First-principles data

When HfNb2C2 [R-3m] is calculated with LAK (remark: doubtful: it includes the strain energy of another functional's geometry), the formation energy is -0.80 eV/atom.

We ran DFT-LDA on CdY2ScC [No. 123] (remark: doubtful: it includes the strain energy of another functional's geometry) and found that its formation energy is -0.41 eV/atom.

We ran r²SCAN on Zn3Hg3Se2S4 [No. 8] and found that its formation energy is -0.56 eV/atom.

When TiPt2Ni [No. 123] is calculated with optPBE-vdW, the formation energy is -0.78 eV/atom.

We ran GGA-PBEsol on ordered Rb0.75Li0.25I2 [No. 8] and found that its formation energy is -1.14 eV/atom.

When KAlTe2 [No. 122] is calculated with DFT-LDA, the formation energy is -0.74 eV/atom.

When Li2CrOCl5 [No. 8] is calculated with vdW-DF-cx (remark: doubtful: it includes the strain energy of another functional's geometry), the formation energy is -1.56 eV/atom.

We ran HSE on ZrCu2Ge [No. 225] and found that its formation energy is -0.15 eV/atom.